Computed values

clean TiN(100) slab, N atom (bonded to 2 C, and to Ti of the surface) of intact adsorbed imidazole, coverage 0.86 per nm² / r2SCAN on r2SCAN+rVV10 geometries / Bader charge of N (ground state) -1.32 e
a-InGaZnO$_4$, O atom (of a hydroxyl; neighbours Ga at 2.00 Å (which has 5 O), In at 2.28 Å (5 O); H at 0.982 Å; 0.98 Å from the defect) at interstitial H (charge +1; as a hydroxyl; nearest metals Ga at 2.4 Å, In at 2.6 Å, Ga at 2.8 Å, Ga at 2.9 Å and Zn at 3.0 Å) / r2SCAN with a full core hole (remark: such values missed their lab check; a learned potential made the glass; includes a lasting rearrangement of the glass) / shift of the onset of the O K-edge absorption (relative to the same atom without the defect) 1.64 eV / shift of the centroid of the O K-edge absorption (relative to the same atom without the defect) 0.58 eV
α-cristobalite SiO$_2$(101) with a trimethylsiloxy grafting density of 2.4 nm⁻² and 2.4 OH groups per nm², band of the Si-O stretch of OH bonded to Si (mixed with the motion of the slab's own bonds; 4 modes per cell), 1.6 nm² cell / r2SCAN+rVV10 (remark: one of several forms of this termination) / mean length of the stretching bonds 1.623 Å / Cartesian force constant between the bond's two atoms (along the bond) 27.6 eV/Å² / share of the named motion in the band 60 %
LaSn (Cmcm), r2SCAN structure, axes c < a < b / r2SCAN meta-GGA / product ρλ of resistivity and mean free path (constant mean free path, along a) 83.5 ×10⁻¹⁶ Ω m² / product ρλ of resistivity and mean free path (constant mean free path, along b) 37.9 ×10⁻¹⁶ Ω m² / product ρλ of resistivity and mean free path (constant mean free path, along c) 11.1 ×10⁻¹⁶ Ω m² / product ρλ of resistivity and mean free path (constant mean free path, from the conductivity's mean over directions) 23.4 ×10⁻¹⁶ Ω m²
As on P's site in free-standing monolayer phosphorene / rev-vdW-DF2 (remark: not checked against measurements) / formation energy when neutral (from solid As and black P) 0.14 eV / formation energy when neutral (with P from the monolayer itself and the rest from the elements) 0.25 eV
gas-phase dissociative ionization e⁻ + SiMe2(OMe)2 → SiMe2(OMe)⁺ + OCH3 + 2 e⁻ / r2SCAN-D4//ωB97X-D3(BJ) (remark: not checked against measurements) / thermochemical threshold energy at 0 K 10.92 eV
Al3Hf (I4/mmm), Al vacancy, site of multiplicity 4 and symmetry -4m2, D022 structure / RPBE + dilute-defect thermodynamics (remark: the same calculation in r2SCAN missed its lab check on diffusion in compounds) / effective (Arrhenius) formation energy at 300 °C (stoichiometric crystal) 2.38 eV / effective (Arrhenius) formation energy at 300 °C (0.2 at.% excess Al) 2.87 eV / effective (Arrhenius) formation energy at 300 °C (0.2 at.% excess Hf) 2.14 eV
4H-SiC, Cl$_{C}$ center, in its lowest form at each charge / r2SCAN meta-GGA (remark: the spin is unsure; not checked against measurements) / lowest principal value of the elastic dipole (positive if it expands the crystal) (charge +1, Fermi level at the valence band top) 11.5 eV / middle principal value of the elastic dipole (positive if it expands the crystal) (charge +1, Fermi level at the valence band top) 17.7 eV / highest principal value of the elastic dipole (positive if it expands the crystal) (charge +1, Fermi level at the valence band top) 22.0 eV
the reaction RhI3* → RhI2* + I* on Rh(111) / harmonic transition-state theory on optB88-vdW//rev-vdW-DF2 (remark: the same calculation in rev-vdW-DF2 missed its lab check on barriers) / log10 of the forward rate constant in s⁻¹ (200 °C) 10.7 / log10 of the forward rate constant in s⁻¹ (300 °C) 11.0 / log10 of the forward rate constant in s⁻¹ (400 °C) 11.3 / log10 of the backward rate constant in s⁻¹ (300 °C, per site at unit coverages) 10.7 / log10 of the reaction probability per collision from the gas (300 °C) 0.0
O vacancy with one extra Cl atom near the interface between (001)-oriented bixbyite In$_2$O$_3$ and an amorphous Al$_2$O$_3$ overlayer, 1.2 Å into the amorphous Al2O3 from interface 1 / HISS (remark: one site in one model; a lower structure may be missing; not checked against measurements) / passivation reaction energy (negative if exothermic) exchanging atoms with Cl2 molecules (Fermi level at mid-gap of bixbyite In2O3) -0.42 eV / passivation reaction energy (negative if exothermic) from HCl, releasing 1/2 H2 (Fermi level at mid-gap of bixbyite In2O3) 0.60 eV
O vacancy close to the interface between Al$_2$O$_3$ and the cation-terminated (001) surface of In$_{0.5}$Ga$_{0.5}$As, 5.8 Å into the amorphous Al2O3 from interface 2, the lower cation-terminated (001) face of In0.5Ga0.5As against Al2O3, at a site bonded to 3 Al / HSE06 hybrid DFT (remark: one site in one model) / net spin moment (charge state 0) 0.00 μB / shortest distance across the vacancy, Al-Al (charge state 0) 2.69 Å
isolated system of one neutral hydrogen atom and one neutral manganese atom, lowest electronic state found, head-on collision, by centre-of-mass energy / scalar-relativistic r2SCAN (remark: not checked against measurements) / distance of closest approach (at 1 eV) 1.104 Å / distance of closest approach (at 3 eV) 1.008 Å / distance of closest approach (at 10 eV) 0.830 Å / distance of closest approach (at 30 eV) 0.631 Å / distance of closest approach (at 100 eV) 0.4316 Å / distance of closest approach (at 300 eV) 0.2827 Å
gaseous PtOCl2, name: dichlorooxoplatinum / B2GP-PLYP-D3(BJ)//ωB97X-D3(BJ) (remark: not checked against measurements) / anion vertical detachment energy 3.90 eV
isolated system of one neutral neon atom and one neutral gallium atom, lowest electronic state found, relative to the separate atoms / scalar-relativistic CCSD(T) (remark: not checked against measurements) / interaction energy (1.8 Å apart) 1.778 eV / interaction energy (2 Å apart) 0.928 eV / interaction energy (2.2 Å apart) 0.485 eV / interaction energy (2.4 Å apart) 0.248 eV / interaction energy (2.6 Å apart) 0.121 eV / interaction energy (2.8 Å apart) 0.054 eV
Hf2Co (Fd-3m), r2SCAN structure / PBEsol + Boltzmann transport with a constant mean free path (remark: the same calculation in r2SCAN missed its lab check) / ordinary weak-field Hall coefficient at 295 K (negative if electron-like) -2.35 ×10⁻¹⁰ m³/C
InMe3 adsorbed on hydroxylated rutile SnO2(110), with 4.7 terminal OH and 4.7 bridging OH per nm², coverage 0.78 per nm², intact / r2SCAN+rVV10 (remark: at best metastable, as a reacted form is lower in r2SCAN+rVV10) / net Bader charge on the adsorbate -0.01 e / vacuum level shift on adsorption 0.35 eV
rutile cell of 8 TiO$_2$ formula units in which silicon replaces 1 of the titanium atoms, (101) film clamped to the lattice of MoO2, space group P1, the ideal rutile cell's axes / r2SCAN+rVV10 (remark: this method missed its lab check; the cell is polar, so this may be a frozen ferroelectric's response; r2SCAN+rVV10 missed a lab check of how strain shifts anatase's soft mode; undoped rutile TiO2 comes out much too soft) / soft-mode frequency along a 89 cm-1 / soft-mode frequency along b 51 cm-1 / soft-mode frequency along c 111 cm-1 / soft-mode share of the ionic permittivity along a 0.17 / soft-mode share of the ionic permittivity along b 0.29 / soft-mode share of the ionic permittivity along c 0.14
SnO2 (P42/mnm) with Ce on 3.12% of the Sn sites (8.6×10²⁰ cm⁻³), periodic array of neutral dopants, at the undoped r2SCAN lattice, no spin-orbit coupling / TASK on r2SCAN geometries (remark: not checked against measurements) / number of free carriers per dopant in the host's bands 0.00
gaseous IrMe(CO)3, name: tricarbonyl(methyl)iridium / binary-encounter-Bethe (BEB) theory on Hartree-Fock orbitals with an ωB97M-V threshold (remark: not checked against measurements; Hartree-Fock's electronic state may differ from DFT's) / electron-impact ionization rate coefficient (Maxwellian electrons, kT = 2 eV) 4.7e-16 m³/s / electron-impact ionization rate coefficient (Maxwellian electrons, kT = 3 eV) 3.3e-15 m³/s / electron-impact ionization rate coefficient (Maxwellian electrons, kT = 5 eV) 2e-14 m³/s / electron-impact ionization rate coefficient (Maxwellian electrons, kT = 10 eV) 1e-13 m³/s
NMe3 adsorbed on bare Cu2O(111), coverage 0.81 per nm², intact / r2SCAN+rVV10 / adsorption energy (negative if bound) -1.86 eV
cubic Ge (Fd-3m), Sb substituting for Ge at the Lomer dislocation, Burgers vector 1/2⟨110⟩, line along ⟨110⟩, glide plane (001), core structure: 5/7 ring, one defect per 16.1 Å of line / r2SCAN meta-GGA (remark: the crystal between the cell's cores is strongly sheared) / distance from Sb to its nearest atom (in the bulk, charge +1) 2.63 Å / Löwdin charge of Sb (in the bulk, charge +1) 0.37 e
amorphous In-Ga-Zn-O (In:Ga:Zn = 1:1:2), O atom (bonded to 1 In, 1 Ga and 1 Zn; 3.76 Å from the defect) at interstitial H (charge -1; as a hydroxyl; nearest metals In at 2.5 Å, In at 2.6 Å, In at 2.8 Å, Zn at 2.8 Å and Ga at 3.0 Å) / r2SCAN meta-GGA (remark: such values missed their lab check; a learned potential made the glass; metals trap two of the electrons, and in HSE06 such forms are almost never as stable as charge +1; includes a lasting rearrangement of the glass) / quadrupole coupling C_Q of ¹⁷O 4.33 MHz / field-gradient asymmetry η 0.63
a 3-atom Al cluster on bare ZrN(100), lowest form found, unreacted with the surface / RPBE (remark: the same calculation in r2SCAN+rVV10 missed its lab check) / binding energy per atom against isolated adatoms (positive if bound) 0.24 eV / energy to detach one atom as an isolated adatom 0.21 eV / energy per atom relative to the bulk metal 0.23 eV / binding energy per atom against free atoms (positive if bound) 2.93 eV
wurtzite AlN with Yb on 8.33% of the cation sites, stress-free, one quasi-random Al44Yb4N48 cell, single domain / DFT (PBEsol) (remark: the same calculation in r2SCAN+rVV10 missed its lab check) / piezoelectric constant d33 8.6 pm/V / piezoelectric constant d31 -3.5 pm/V / piezoelectric constant d15 -3.3 pm/V / piezoelectric constant d33,f of a clamped film (along c) 5.94 pm/V